{"formula": "monoclinic Na2US3", "sg": "C2/m", "case": "(010) slab, 5.9 Å film", "xc": "HISS", "magnetization M [Bohr magnetons per atom]": 0.3}
{"formula": "cubic K3CrH6", "sg": "Fm-3m", "case": "(110) slab, 5.9 Å film", "xc": "HSE12s", "magnetization M [Bohr magnetons per atom]": 0.3}
{"formula": "monoclinic Pt2Ni5", "sg": "C2/m", "xc": "PBEsol", "magnetization M [Bohr magnetons per atom]": 0.6}
{"formula": "Co2Ru4Ge2Si", "sg": "Amm2", "xc": "optPBE-vdW", "magnetization M [Bohr magnetons per atom]": 0.5}
{"formula": "tetragonal EuIr2Si2", "sg": "I4/mmm", "case": "(100) slab, 8.1 Å film", "xc": "HSE06", "magnetization M [Bohr magnetons per atom]": 1.4}
{"formula": "Co5Ni2", "case": "(001) film, about 11 Å thick ({210} on the underlying cubic axes), with Ru for the outermost Co", "xc": "SOGGA", "magnetization M [Bohr magnetons per atom]": 1.3}
{"formula": "tetragonal Co2Fe3Ni3", "sg": "P4mm", "xc": "HSE06", "magnetization M [Bohr magnetons per atom]": 1.9}
{"formula": "orthorhombic PbFe2SnO6", "sg": "Pmn21", "case": "(010) slab, 11.0 Å film", "xc": "PBEsol", "remark": "not the ground state", "magnetization M [Bohr magnetons per atom]": 0.7}
{"formula": "tetragonal Ir12CoNi2", "sg": "I4/m", "xc": "PBEsol", "magnetization M [Bohr magnetons per atom]": 0.1}
{"formula": "rhombohedral Ce2SeF4", "sg": "R-3m", "xc": "HSE06", "magnetization M [Bohr magnetons per atom]": 0.3}
{"formula": "rhombohedral ZnReF6", "sg": "R-3", "xc": "PBEsol", "magnetization M [Bohr magnetons per atom]": 0.4}
{"formula": "tetragonal MnGaGe", "sg": "P4/nmm", "xc": "PBEsol", "magnetization M [Bohr magnetons per atom]": 0.5, "lab value": "saturation moment per atom 0.553 μB (Cu2Sb type)"}
{"formula": "tetragonal Hf4ZrCo5", "sg": "P4/mmm", "case": "(101) slab, 9.2 Å film", "xc": "HISS", "magnetization M [Bohr magnetons per atom]": 0.4}
{"formula": "FeNi6", "sg": "R-3", "xc": "PBEsol", "magnetization M [Bohr magnetons per atom]": 0.9}
{"formula": "EuHg", "sg": "Pm-3m", "case": "(110) surface, 10.7 Å film", "xc": "PBEsol", "magnetization M [Bohr magnetons per atom]": 3.6}
{"formula": "TiVRuSn", "sg": "F-43m", "xc": "PBEsol", "magnetization M [Bohr magnetons per atom]": 0.7}
{"formula": "SrMnSi", "case": "(100) film, about 10 Å thick (on the ordered crystal's own axes), with Ba for the outermost Sr", "xc": "r2SCAN", "magnetization M [Bohr magnetons per atom]": 0.9}
{"formula": "orthorhombic RuCo4Ni3", "sg": "Pmm2", "xc": "PBEsol", "magnetization M [Bohr magnetons per atom]": 0.9}
{"formula": "tetragonal Fe2PtNi", "sg": "I4/mmm", "case": "(100) slab, 3.6 Å film", "xc": "HSE06", "magnetization M [Bohr magnetons per atom]": 2.0}
{"formula": "CrAl3", "case": "(0001) film, about 9 Å thick, with In for the outermost Al", "xc": "HSE06", "magnetization M [Bohr magnetons per atom]": 0.9}
{"formula": "CaMnAsH", "sg": "P4/nmm", "case": "(100) surface, 7.6 Å film", "xc": "mBEEF", "magnetization M [Bohr magnetons per atom]": 0.7}
{"formula": "CsFe2Se3", "sg": "Cmcm", "xc": "r2SCAN", "magnetization M [Bohr magnetons per atom]": 0.8}
{"formula": "rhombohedral CoPt4", "sg": "R-3m", "case": "(10-11) slab, 9.4 Å film", "xc": "r2SCAN", "magnetization M [Bohr magnetons per atom]": 0.7}
{"formula": "orthorhombic Ni2Pd2Cu", "sg": "Cmcm", "xc": "PBEsol", "magnetization M [Bohr magnetons per atom]": 0.4}